{"formula": "monoclinic NaAlS₂", "sg": "C2", "xc": "DFT-LDA", "electron effective mass [m_e]": 0.41}
{"formula": "monoclinic KNa₂TlBr₃Cl", "sg": "Pm", "xc": "r2SCAN meta-GGA", "electron effective mass [m_e]": 0.72}
{"formula": "trigonal KGeP", "sg": "P3m1", "xc": "DFT (PBEsol)", "electron effective mass [m_e]": 0.26}
{"formula": "triclinic CuAgIn₂S₂Se₂", "sg": "P1", "xc": "TASK", "electron effective mass [m_e]": 0.14}